Relaxed structures from a DFT study of interstitial H near the interface of Si3N4 on Si(111)

They can include metastable forms and reference structures, such as a clean host or a free molecule. Learned potentials proposed many of the starting structures, and made any amorphous part.

A periodic cell (H26N83Si172, charge -1), relaxed in HSE06:
281
Lattice="11.5491 0 0 0 13.3358 0 -0.9832 0.6514 26.3475" pbc="T T T"
Si 7.256 6.67 0.225
Si 1.617 3.413 0.494
Si 11.1 6.685 0.459
Si 3.589 6.922 0.582
Si 11.242 0.338 0.739
Si 5.293 3.645 0.707
Si 1.782 10.184 0.665
Si 3.504 0.212 0.786
Si 5.729 10.213 0.76
Si 9.359 3.43 0.975
Si 9.302 10.254 0.989
Si 7.497 0.206 1.159
Si 1.61 5.716 1.182
Si 11.304 9.008 1.267
Si 9.197 5.739 1.483
Si 5.456 5.814 1.526
Si 3.697 9.112 1.452
Si 1.584 12.41 1.493
Si 3.497 2.418 1.565
Si 7.276 2.506 1.587
Si 7.483 8.88 1.554
Si 5.472 12.421 1.554
Si 11.33 2.445 1.708
Si 9.451 12.453 1.805
Si 1.655 5.723 3.662
Si 11.321 9.04 3.723
Si 9.317 5.764 3.84
Si 3.64 9.081 3.815
Si 3.557 2.432 3.912
Si 7.39 2.459 3.93
Si 5.507 5.787 3.882
Si 7.457 9.079 3.893
Si 1.632 12.428 3.865
Si 5.487 12.447 3.897
Si 11.306 2.427 4.018
Si 9.432 12.435 4.089
Si 1.692 7.936 4.537
Si 3.56 4.664 4.631
Si 11.281 4.683 4.621
Si 9.396 7.976 4.633
Si 3.573 11.3 4.613
Si 1.669 1.295 4.739
Si 5.486 1.328 4.705
Si 9.333 1.347 4.746
Si 7.416 4.668 4.699
Si 5.529 7.993 4.695
Si 11.333 11.24 4.688
Si 7.424 11.321 4.661
Si 1.694 7.933 6.932
Si 3.582 4.629 7.018
Si 7.444 4.644 7.045
Si 11.283 4.642 6.997
Si 5.51 7.979 7.041
Si 9.387 7.958 6.992
Si -0.232 11.295 7.027
Si 3.593 11.301 6.957
Si 7.414 11.329 7.015
Si 1.678 1.3 7.085
Si 5.514 1.319 7.057
Si 9.339 1.316 7.096
Si 1.692 10.166 7.721
Si 9.354 10.197 7.716
Si -0.262 0.203 7.841
Si 1.644 3.54 7.841
Si -0.231 6.848 7.769
Si 3.6 6.832 7.813
Si 7.437 6.865 7.795
Si 5.498 10.212 7.809
Si 3.611 13.498 7.797
Si 7.407 0.196 7.889
Si 5.529 3.542 7.857
Si 9.358 3.53 7.865
Si 1.692 10.193 10.043
Si 9.355 10.193 10.037
Si -0.226 6.829 10.115
Si 7.419 6.843 10.143
Si 3.632 13.481 10.13
Si 1.643 3.535 10.223
Si 5.57 3.528 10.246
Si 9.348 3.496 10.243
Si 3.626 6.797 10.18
Si 5.496 10.204 10.169
Si -0.253 13.568 10.213
Si 7.402 13.508 10.275
Si -0.249 9.09 10.719
Si 3.61 2.376 10.833
Si 3.559 9.037 10.843
Si 7.448 9.079 10.841
Si 9.359 5.754 10.878
Si 1.695 12.408 10.878
Si 9.376 12.382 10.886
Si 1.685 5.765 11.023
Si -0.279 2.456 11.126
Si 5.553 5.737 11.115
Si 5.472 12.379 11.116
Si 7.448 2.369 11.173
Si -0.272 9.086 13.006
Si 3.612 2.362 13.133
Si 9.36 5.811 13.198
Si 3.479 9.048 13.155
Si 7.403 9.088 13.158
Si 9.389 12.35 13.207
Si 1.676 12.457 13.215
Si 1.778 5.806 13.411
Si 7.477 2.311 13.645
Si -0.293 2.576 13.565
Si 5.605 5.738 13.561
Si 5.401 12.327 13.55
Si 9.37 8.051 13.88
Si -0.193 11.257 13.895
Si 1.675 1.37 14.033
Si 5.44 8.096 14.003
Si 7.452 11.257 14.015
Si 3.651 4.485 14.098
Si 1.53 8.065 14.079
Si -0.253 5.038 14.215
Si 3.391 11.123 14.178
Si 9.542 1.064 14.305
Si 5.325 1.221 14.341
Si 7.648 4.652 14.349
H 7.633 11.061 15.484
N 9.684 8.221 15.596
N 5.391 8.703 15.623
N 0.156 11.223 15.63
N 1.971 1.443 15.739
N 3.547 3.872 15.696
H 7.12 2.108 15.802
N -0.543 5.868 15.829
N 1.038 8.431 15.797
N 3.005 10.451 15.817
N 9.849 13.574 15.861
N 8.117 4.777 16.039
H 9.376 9.111 15.973
N 4.797 1.232 16.07
H 6.149 8.368 16.212
Si 3.358 2.235 16.311
Si -0.42 7.613 16.316
Si 1.333 10.104 16.324
H 1.543 0.779 16.385
Si 4.306 9.569 16.632
H -0.263 3.182 16.694
Si 9.734 4.994 16.66
Si -0.58 12.39 16.669
N 7.187 2.211 16.811
N 10.312 3.382 16.881
Si 8.766 13.354 17.202
Si 7.135 3.906 17.262
Si 4.052 4.374 17.286
N 7.048 12.994 17.275
Si 5.956 1.135 17.383
N 5.66 4.575 17.499
H 3.248 7.616 17.514
H 8.208 7.881 17.537
H 3.524 12.406 17.581
H 2.031 5.427 17.666
N 5.226 10.561 17.686
N 9.671 11.896 17.664
N 0.654 13.046 17.74
N 3.672 8.496 17.793
N 3.274 2.86 17.892
N 2.969 5.519 18.036
N 10.855 8.151 18.043
N 1.001 10.395 18.023
Si 6.621 11.49 18.047
H 0.308 0.536 18.221
N 9.583 5.806 18.17
Si 9.675 2.691 18.305
N 9.399 1.02 18.441
Si 9.291 7.432 18.403
N 7.859 10.345 18.529
N 3.228 12.142 18.513
N 8.202 3.591 18.639
Si 1.563 11.926 18.718
N 5.143 1.413 19.019
H 9.992 5.344 18.974
Si 0.1 9.33 19.041
Si 9.25 11.2 19.139
H 0.158 3.495 19.193
Si 4.46 11.143 19.187
Si 4.452 8.371 19.302
N 6.143 8.095 19.365
H 7.34 1.064 19.541
Si 3.777 2.539 19.454
N -0.571 2.847 19.457
N 5.895 12.05 19.489
Si 3.1 5.565 19.747
Si 7.356 9.236 19.678
Si 8.696 0.646 19.947
H 1.65 1.744 19.932
N 8.489 7.767 19.993
N 10.358 10.145 20.001
N 3.724 7.115 20.149
Si 7.816 4.151 20.174
Si 5.593 13.565 20.178
N 4.086 4.144 20.258
N 6.634 5.391 20.284
N 4.135 9.799 20.267
N 8.597 12.308 20.313
N 1.196 8.987 20.352
N 1.52 11.951 20.449
N 2.463 1.962 20.5
N 1.55 6.093 20.53
Si 6.844 6.994 20.467
Si 2.219 7.675 20.833
H 9.086 7.876 20.82
N 9.318 4.497 20.914
Si 10.393 3.122 21.032
N 9.182 1.786 21.159
N 6.794 3.21 21.219
Si 5.528 4.387 21.212
N 7.21 9.915 21.211
N 4.386 12.938 21.272
Si 1.373 10.47 21.377
N 6.587 0.628 21.57
Si 2.781 12.498 21.627
Si 7.745 11.525 21.717
N 0.366 3.897 21.784
Si 10.226 10.088 21.781
Si 0.688 5.558 21.899
Si 7.626 1.937 21.976
Si 3.778 9.632 22.039
N 6.543 7.332 22.131
Si 2.1 1.95 22.217
N 2.752 10.921 22.338
N 2.732 8.249 22.379
Si 9.463 5.019 22.503
N -0.815 6.191 22.511
Si 6.611 8.952 22.543
N 0.157 10.428 22.52
N 9.132 11.15 22.593
Si 5.507 13.116 22.582
N 9.625 8.682 22.739
N 5.206 4.954 22.844
N 2.448 13.666 22.777
N 6.543 11.866 23.014
H 2.619 5.475 23.121
N 5.094 9.543 23.055
N 0.631 1.915 23.198
N 3.356 2.681 23.253
N 8.091 5.478 23.281
N 1.698 5.875 23.279
N 9.976 3.571 23.36
Si 6.487 6.067 23.364
Si 0.127 3.518 23.488
Si 10.49 7.459 23.644
N 7.832 1.883 23.669
Si 1.974 7.534 23.783
Si 8.916 9.899 23.778
Si 3.319 1.07 24.038
Si 4.417 3.845 24.002
N 4.984 13.899 24.015
N 0.426 8.2 24.122
N 7.306 9.508 24.064
Si 5.962 10.621 24.088
Si 0.188 9.933 24.182
Si 6.377 1.521 24.567
Si 9.154 2.652 24.578
Si 0.61 1.715 24.909
N 5.625 2.981 24.873
N 10.167 10.144 24.906
Si 8.362 5.671 24.978
H 3.901 7.901 25.031
H 2.025 11.17 24.977
N 6.739 6.34 25.1
N 9.684 6.861 25.11
N 0.641 3.495 25.162
H 6.298 3.661 25.219
N 2.931 7.632 25.188
H 3.387 5.569 25.305
N 1.123 10.823 25.274
H 10.113 11.059 25.333
H 5.016 12.233 25.252
N 2.184 1.001 25.393
N 10.379 1.464 25.351
N 3.891 4.694 25.383
N 5.111 11.23 25.412
N 8.588 4.013 25.575
H 7.655 13.302 25.629
H 5.459 8.283 25.718
N 7.077 0.759 25.874
H 8.114 11.239 25.885

A periodic cell (H26N83Si172, charge +1), relaxed in HSE06:
281
Lattice="11.5491 0 0 0 13.3358 0 -0.9832 0.6514 26.3475" pbc="T T T"
Si 1.62 3.407 0.497
Si 11.15 6.705 0.471
Si 3.614 6.939 0.565
Si 1.784 10.198 0.648
Si 11.24 0.334 0.74
Si 5.31 3.615 0.735
Si 7.459 6.662 0.663
Si 5.668 10.235 0.713
Si 3.501 0.206 0.779
Si 9.351 10.274 0.936
Si 9.347 3.386 1.016
Si 7.503 0.189 1.146
Si 1.648 5.702 1.19
Si 11.325 9.014 1.274
Si 7.481 8.971 1.468
Si 3.681 9.113 1.457
Si 1.585 12.412 1.502
Si 3.492 2.408 1.573
Si 7.273 2.477 1.63
Si 9.364 5.672 1.619
Si 5.438 5.788 1.569
Si 5.472 12.428 1.555
Si 11.342 2.434 1.73
Si 9.452 12.453 1.817
Si 1.675 5.71 3.676
Si 11.334 9.033 3.727
Si 3.639 9.072 3.819
Si 3.567 2.411 3.921
Si 5.515 5.768 3.928
Si 7.457 9.011 3.858
Si 1.638 12.413 3.872
Si 5.489 12.427 3.897
Si 7.394 2.432 3.965
Si 11.315 2.4 4.039
Si 9.365 5.725 3.96
Si 9.438 12.41 4.096
Si 1.698 7.922 4.546
Si 9.415 7.966 4.64
Si 3.576 11.288 4.62
Si 7.428 11.283 4.627
Si 5.488 1.303 4.723
Si 3.565 4.637 4.65
Si 7.424 4.639 4.73
Si 11.332 4.643 4.673
Si 5.52 7.978 4.7
Si 11.341 11.226 4.698
Si 1.68 1.274 4.752
Si 9.341 1.322 4.764
Si 1.698 7.924 6.94
Si -0.248 4.623 7.036
Si 3.59 4.616 7.036
Si 5.517 7.973 7.049
Si 9.387 7.955 7.002
Si -0.227 11.284 7.036
Si 3.596 11.29 6.964
Si 7.417 11.297 6.997
Si 1.685 1.287 7.098
Si 5.515 1.303 7.071
Si 9.344 1.298 7.11
Si 7.448 4.63 7.072
Si 1.695 10.157 7.727
Si 9.357 10.19 7.723
Si -0.228 6.84 7.773
Si 3.605 6.824 7.814
Si 7.44 6.856 7.801
Si 5.5 10.203 7.813
Si -0.257 13.527 7.849
Si 3.613 13.484 7.809
Si 1.659 3.523 7.864
Si 5.533 3.526 7.872
Si 9.365 3.513 7.878
Si 7.409 13.507 7.881
Si 1.693 10.189 10.049
Si 9.353 10.189 10.044
Si -0.227 6.827 10.118
Si 7.419 6.84 10.148
Si 3.632 13.474 10.141
Si 1.649 3.528 10.239
Si 3.628 6.795 10.18
Si 5.497 10.2 10.174
Si -0.252 13.561 10.219
Si 5.571 3.521 10.257
Si 9.35 3.487 10.252
Si 7.402 13.494 10.271
Si -0.25 9.086 10.72
Si 3.614 2.369 10.841
Si 3.56 9.034 10.843
Si 7.446 9.075 10.845
Si 9.358 5.748 10.875
Si 1.694 12.403 10.882
Si 9.375 12.377 10.887
Si 1.686 5.763 11.02
Si -0.276 2.45 11.128
Si 5.551 5.734 11.113
Si 5.473 12.373 11.121
Si 7.448 2.358 11.171
Si -0.278 9.088 13.007
Si 3.609 2.364 13.137
Si 9.354 5.812 13.193
Si 3.475 9.053 13.155
Si 7.398 9.091 13.162
Si 9.383 12.352 13.208
Si 1.67 12.461 13.217
Si 1.777 5.812 13.407
Si 7.471 2.312 13.643
Si -0.295 2.579 13.561
Si 5.597 5.745 13.555
Si 5.397 12.329 13.555
Si 9.364 8.052 13.877
Si -0.199 11.261 13.89
Si 1.67 1.375 14.032
Si 5.433 8.101 14.004
Si 7.448 11.259 14.016
Si 3.647 4.491 14.094
Si 1.527 8.069 14.076
Si -0.254 5.04 14.2
Si 3.385 11.13 14.174
Si 9.537 1.071 14.296
Si 5.32 1.224 14.34
Si 7.633 4.659 14.336
H 7.631 11.063 15.486
N 9.677 8.225 15.595
N 5.383 8.71 15.625
N 0.147 11.227 15.627
N 1.962 1.457 15.738
N 3.545 3.885 15.696
H 7.113 2.136 15.8
N -0.548 5.875 15.813
N 1.035 8.436 15.795
N 2.998 10.462 15.814
N 9.844 13.583 15.854
N 8.087 4.806 16.032
H 9.379 9.123 15.961
N 4.787 1.241 16.07
H 6.141 8.376 16.214
Si 3.35 2.247 16.307
Si -0.424 7.618 16.304
Si 1.326 10.111 16.319
H 1.538 0.789 16.384
H -0.298 3.188 16.648
Si 9.712 5.014 16.627
Si 4.297 9.58 16.626
Si -0.584 12.4 16.659
N 7.17 2.242 16.81
N 10.28 3.397 16.842
Si 8.764 13.364 17.194
Si 7.112 3.936 17.259
Si 4.037 4.391 17.285
N 7.042 13.016 17.276
Si 5.949 1.155 17.375
N 5.641 4.602 17.528
H 3.223 7.636 17.505
H 8.178 7.886 17.519
H 3.514 12.426 17.586
H 2.009 5.437 17.666
N 5.216 10.571 17.685
N 9.669 11.912 17.663
N 0.649 13.056 17.732
N 3.652 8.512 17.789
N 3.262 2.873 17.891
N 2.945 5.528 18.041
N 10.845 8.158 18.04
N 0.992 10.404 18.022
Si 6.61 11.509 18.037
N 9.568 5.819 18.146
H 0.307 0.552 18.204
Si 9.651 2.716 18.269
N 9.394 1.042 18.427
Si 9.276 7.447 18.372
N 7.851 10.367 18.52
N 3.218 12.158 18.518
N 8.187 3.613 18.636
Si 1.551 11.936 18.71
H 10.124 5.408 18.887
N 5.137 1.432 19.019
Si 0.088 9.34 19.033
H 0.163 3.514 19.133
Si 9.245 11.216 19.132
Si 4.451 11.155 19.18
N 6.124 8.117 19.349
Si 4.429 8.384 19.293
Si 3.767 2.551 19.448
N -0.588 2.899 19.414
N 5.888 12.06 19.488
H 7.342 1.093 19.553
Si 3.082 5.578 19.746
Si 7.341 9.258 19.658
Si 8.703 0.668 19.934
H 1.646 1.736 19.94
N 8.471 7.784 19.971
N 10.342 10.154 20.002
Si 7.807 4.166 20.167
N 3.707 7.127 20.152
Si 5.582 13.578 20.168
N 4.068 4.157 20.269
N 6.626 5.408 20.299
N 4.123 9.81 20.268
N 8.598 12.329 20.309
Si 6.839 7.015 20.423
N 1.181 8.998 20.353
N 1.504 11.965 20.447
N 2.451 1.986 20.507
N 1.531 6.102 20.544
Si 2.199 7.688 20.831
H 9.073 7.885 20.793
N 9.288 4.512 20.946
Si 10.386 3.155 20.98
N 9.19 1.814 21.152
N 6.785 3.224 21.22
Si 5.516 4.389 21.192
N 7.2 9.936 21.198
N 4.371 12.954 21.264
Si 1.355 10.484 21.37
N 6.579 0.639 21.568
Si 2.766 12.509 21.617
Si 7.737 11.55 21.697
N 0.317 3.914 21.793
Si 10.207 10.098 21.775
Si 0.665 5.571 21.907
Si 7.625 1.947 21.961
Si 3.757 9.644 22.029
N 6.541 7.364 22.102
Si 2.089 1.96 22.218
N 2.735 10.933 22.338
N 2.71 8.258 22.383
Si 9.453 5.027 22.528
N -0.837 6.206 22.534
Si 6.598 8.985 22.521
N 0.141 10.426 22.518
N 9.112 11.16 22.592
Si 5.49 13.122 22.564
N 5.219 4.963 22.85
N 9.6 8.692 22.75
N 2.438 13.679 22.774
N 6.529 11.873 23
H 2.594 5.471 23.131
N 5.073 9.537 23.057
N 0.619 1.933 23.202
N 3.348 2.696 23.275
N 8.08 5.536 23.335
N 1.675 5.875 23.297
Si 6.485 6.095 23.264
N 9.955 3.632 23.448
Si 0.104 3.531 23.5
N 7.827 1.889 23.662
Si 10.467 7.479 23.651
Si 1.957 7.538 23.778
Si 8.895 9.917 23.778
Si 3.311 1.07 24.037
Si 4.437 3.834 24.001
N 4.971 13.886 24.012
N 0.407 8.2 24.148
N 7.279 9.511 24.07
Si 5.94 10.64 24.064
Si 0.174 9.94 24.175
Si 6.375 1.488 24.55
Si 9.134 2.646 24.592
Si 0.608 1.722 24.909
N 5.621 2.946 24.877
N 10.153 10.156 24.905
H 1.991 11.222 24.941
Si 8.383 5.654 25.018
H 3.865 8.057 24.954
N 9.637 6.884 25.144
N 0.654 3.498 25.172
H 6.327 3.579 25.243
N 6.653 6.372 25.183
N 2.962 7.645 25.17
H 4.959 12.243 25.206
H 3.509 5.622 25.317
N 1.116 10.831 25.262
H 10.118 11.084 25.306
N 2.176 0.996 25.391
N 10.367 1.48 25.36
N 4.04 4.76 25.395
N 5.067 11.243 25.378
H 5.955 5.664 25.474
N 8.512 4.011 25.608
H 7.694 13.312 25.625
H 8.138 11.28 25.845
N 7.09 0.751 25.864

A periodic cell (H26N83Si172, net moment 1 μB), relaxed in HSE06:
281
Lattice="11.5491 0 0 0 13.3358 0 -0.9832 0.6514 26.3475" pbc="T T T"
Si 7.322 6.378 0.227
Si 11.103 6.7 0.426
Si 1.613 3.429 0.475
Si 3.597 6.947 0.553
Si 11.251 0.383 0.744
Si 5.264 3.607 0.686
Si 1.777 10.202 0.651
Si 3.486 0.224 0.785
Si 5.679 10.271 0.759
Si 9.336 3.439 0.967
Si 9.371 10.328 0.992
Si 7.501 0.218 1.151
Si 1.618 5.73 1.164
Si 11.316 9.012 1.264
Si 5.416 5.773 1.51
Si 9.237 5.764 1.518
Si 3.689 9.126 1.456
Si 1.575 12.424 1.501
Si 3.468 2.418 1.571
Si 7.26 2.513 1.587
Si 5.459 12.467 1.562
Si 11.327 2.494 1.712
Si 7.488 9.24 1.773
Si 9.472 12.518 1.821
Si 1.657 5.741 3.653
Si 11.323 9.058 3.726
Si 3.634 9.1 3.821
Si 3.553 2.446 3.916
Si 7.386 2.466 3.931
Si 5.513 5.797 3.874
Si 9.315 5.778 3.876
Si 1.63 12.443 3.871
Si 5.479 12.464 3.907
Si 11.305 2.445 4.023
Si 7.451 9.127 4.059
Si 9.437 12.454 4.105
Si 1.689 7.948 4.541
Si 3.559 4.681 4.628
Si 11.289 4.699 4.63
Si 3.568 11.317 4.622
Si 1.666 1.311 4.745
Si 5.48 1.344 4.714
Si 7.41 4.671 4.705
Si 5.503 7.997 4.716
Si 9.412 7.992 4.663
Si 11.335 11.255 4.698
Si 7.42 11.386 4.725
Si 9.333 1.367 4.756
Si 1.692 7.946 6.938
Si 3.58 4.644 7.018
Si 11.283 4.658 7.005
Si 9.39 7.97 7.018
Si -0.234 11.307 7.036
Si 3.589 11.313 6.965
Si 1.674 1.312 7.09
Si 5.51 1.334 7.066
Si 9.337 1.332 7.106
Si 7.439 4.656 7.052
Si 5.5 7.987 7.06
Si 7.411 11.365 7.066
Si 1.689 10.178 7.726
Si 9.352 10.213 7.729
Si -0.266 0.216 7.847
Si 1.643 3.552 7.843
Si 3.591 6.841 7.825
Si -0.228 6.86 7.783
Si 7.433 6.875 7.801
Si 5.492 10.225 7.819
Si 3.606 13.51 7.801
Si 7.404 0.229 7.918
Si 9.357 3.545 7.869
Si 5.523 3.556 7.863
Si 1.69 10.2 10.048
Si 9.353 10.201 10.048
Si -0.226 6.836 10.126
Si 7.415 6.85 10.148
Si 3.628 13.488 10.134
Si 1.64 3.543 10.224
Si 9.345 3.505 10.247
Si 3.621 6.803 10.189
Si 5.491 10.21 10.178
Si -0.257 13.575 10.217
Si 5.566 3.536 10.251
Si 7.399 13.524 10.295
Si -0.251 9.097 10.724
Si 3.607 2.382 10.832
Si 3.555 9.043 10.847
Si 7.444 9.085 10.844
Si 9.356 5.762 10.88
Si 1.691 12.414 10.878
Si 9.372 12.39 10.89
Si 1.683 5.769 11.03
Si -0.282 2.463 11.125
Si 5.548 5.744 11.119
Si 5.468 12.385 11.12
Si 7.444 2.382 11.181
Si -0.275 9.086 13.009
Si 3.607 2.362 13.13
Si 9.355 5.812 13.197
Si 3.474 9.05 13.157
Si 7.399 9.089 13.161
Si 9.385 12.351 13.21
Si 1.672 12.456 13.214
Si 1.777 5.806 13.414
Si 7.473 2.315 13.646
Si -0.297 2.578 13.563
Si 5.601 5.739 13.562
Si 5.396 12.327 13.552
Si 9.366 8.051 13.88
Si -0.197 11.257 13.893
Si 1.669 1.368 14.027
Si 5.436 8.096 14.003
Si 7.448 11.257 14.014
Si 3.648 4.482 14.096
Si 1.527 8.063 14.079
Si -0.256 5.037 14.209
Si 3.387 11.124 14.178
Si 9.538 1.065 14.303
Si 5.322 1.22 14.336
Si 7.642 4.652 14.345
H 7.629 11.06 15.483
N 9.681 8.219 15.595
N 5.389 8.704 15.622
N 0.154 11.221 15.628
N 1.964 1.437 15.732
N 3.544 3.862 15.691
H 7.119 2.091 15.794
N -0.546 5.864 15.824
N 1.035 8.427 15.796
N 3.002 10.45 15.817
N 9.845 13.569 15.857
N 8.111 4.774 16.035
H 9.377 9.111 15.972
N 4.792 1.225 16.066
H 6.15 8.374 16.209
Si 3.351 2.225 16.303
Si -0.424 7.608 16.311
Si 1.329 10.101 16.321
H 1.539 0.768 16.376
Si 4.301 9.565 16.63
H -0.268 3.174 16.669
Si 9.73 4.988 16.65
Si -0.583 12.386 16.666
N 7.188 2.197 16.803
N 10.309 3.373 16.861
Si 8.759 13.343 17.194
Si 7.133 3.894 17.252
Si 4.05 4.361 17.28
N 7.041 12.983 17.275
Si 5.952 1.125 17.376
N 5.657 4.556 17.501
H 3.239 7.612 17.507
H 8.2 7.865 17.531
H 3.523 12.398 17.585
H 2.031 5.422 17.653
N 5.221 10.551 17.689
N 9.665 11.885 17.656
N 0.65 13.039 17.74
N 3.664 8.491 17.789
N 3.265 2.847 17.886
N 2.968 5.509 18.027
N 10.851 8.14 18.041
N 0.997 10.388 18.021
Si 6.617 11.479 18.047
H 0.312 0.534 18.216
N 9.581 5.794 18.164
Si 9.675 2.677 18.281
N 9.396 1.007 18.432
Si 9.287 7.421 18.394
N 7.855 10.333 18.527
N 3.225 12.134 18.517
N 8.205 3.576 18.625
Si 1.558 11.918 18.715
N 5.141 1.401 19.015
H 10.028 5.344 18.953
Si 0.097 9.321 19.034
Si 9.247 11.189 19.13
H 0.168 3.476 19.158
Si 4.457 11.133 19.187
Si 4.448 8.36 19.294
Si 3.77 2.52 19.443
N -0.56 2.829 19.427
N 6.138 8.083 19.356
H 7.342 1.058 19.546
N 5.894 12.036 19.494
Si 3.099 5.553 19.736
Si 7.351 9.223 19.672
Si 8.7 0.634 19.938
H 1.641 1.733 19.927
N 8.483 7.755 19.988
N 10.354 10.136 19.996
N 3.723 7.102 20.143
N 4.08 4.126 20.245
Si 7.822 4.138 20.156
Si 5.592 13.554 20.175
N 6.637 5.375 20.276
N 1.192 8.976 20.348
N 4.135 9.786 20.269
N 8.594 12.295 20.307
N 1.517 11.94 20.449
N 2.457 1.941 20.496
N 1.55 6.08 20.522
Si 6.84 6.98 20.452
Si 2.217 7.665 20.82
H 9.081 7.863 20.813
N 9.328 4.478 20.894
Si 10.403 3.105 20.996
N 9.195 1.773 21.152
N 6.802 3.193 21.201
Si 5.527 4.359 21.182
N 7.197 9.898 21.21
N 4.382 12.934 21.272
Si 1.371 10.458 21.372
N 6.588 0.615 21.571
Si 2.778 12.485 21.622
Si 7.736 11.512 21.704
N 0.361 3.886 21.775
Si 10.221 10.08 21.77
Si 0.693 5.545 21.89
Si 7.633 1.924 21.963
Si 3.774 9.621 22.035
N 6.53 7.312 22.122
Si 2.098 1.927 22.21
N 2.749 10.908 22.337
N 2.726 8.239 22.369
Si 9.479 5 22.477
N -0.81 6.182 22.499
Si 6.599 8.933 22.537
N 0.152 10.414 22.515
N 9.122 11.136 22.586
Si 5.503 13.106 22.578
N 9.621 8.67 22.729
N 5.201 4.919 22.818
N 2.442 13.646 22.781
N 6.534 11.849 23.008
H 2.628 5.48 23.103
N 5.081 9.514 23.074
N 0.629 1.904 23.195
N 3.353 2.66 23.245
N 8.099 5.464 23.242
N 1.702 5.867 23.275
Si 6.483 6.016 23.313
N 9.977 3.576 23.372
Si 0.125 3.508 23.478
Si 10.485 7.449 23.626
N 7.832 1.879 23.662
Si 1.969 7.53 23.767
Si 8.908 9.883 23.765
Si 3.318 1.053 24.035
Si 4.411 3.822 23.985
N 4.984 13.883 24.018
N 0.418 8.187 24.129
N 7.299 9.488 24.06
Si 5.961 10.608 24.081
Si 0.178 9.924 24.175
Si 6.377 1.512 24.558
Si 9.155 2.641 24.57
Si 0.613 1.712 24.904
N 5.618 2.969 24.87
Si 8.372 5.631 24.93
N 10.155 10.138 24.901
H 1.993 11.204 24.947
H 3.886 8.006 24.959
N 6.709 6.224 25.055
N 9.659 6.853 25.093
N 0.647 3.494 25.154
H 6.29 3.656 25.206
N 2.953 7.662 25.164
H 5.046 12.224 25.247
H 3.36 5.541 25.287
N 1.112 10.823 25.264
H 10.107 11.07 25.291
N 2.181 0.996 25.392
N 10.379 1.467 25.351
N 3.883 4.678 25.364
N 5.127 11.22 25.42
N 8.585 4.003 25.572
H 7.669 13.308 25.63
N 7.08 0.758 25.87
H 8.086 11.244 25.895
H 6.159 8.465 26.207
